Pt3NbS8 [P-3m1], +3.6% equibiaxial strain in (0001) | DFT (LDA) | N(E) within ~0.4 eV of EF: 0.274 states/eV per atom
Ni3Co6WTi2 [R3m] | SCAN | N(E) within ~0.4 eV of EF: 0.816 states/eV per atom
LuPd3Au [P-1] | r²SCAN+D3(BJ) | N(E) within ~0.4 eV of EF: 0.493 states/eV per atom
Co14PtFe [Amm2] | DFT-PBEsol | N(E) within ~0.4 eV of EF: 1.032 states/eV per atom | DOS spin polarization near EF: -48.43 % | maximum site-projected spin moment: 2.538 Bohr magnetons
Co4Ru5Nb3 [Pmmm] | MS1 | N(E) within ~0.4 eV of EF: 0.900 states/eV per atom
PdPtRhCr [P4mm] | DFT (r2SCAN) | N(E) within ~0.4 eV of EF: 0.819 states/eV per atom | maximum site-projected spin moment: 2.789 Bohr magnetons
Pt6Ta7 [R-3m] | DFT-PBEsol | N(E) within ~0.4 eV of EF: 0.705 states/eV per atom | Hill shear modulus: 133.1 GPa | E_VRH: 343.0 GPa | elastic modulus C11: 501.7 GPa | elastic modulus C12: 167.4 GPa | elastic modulus C13: 153.2 GPa
InAuAgBa2 [Imm2] | DFT-PBEsol | N(E) within ~0.4 eV of EF: 0.606 states/eV per atom | relative energy E_rel (reference: Pmmm ordering): -3.502 meV per atom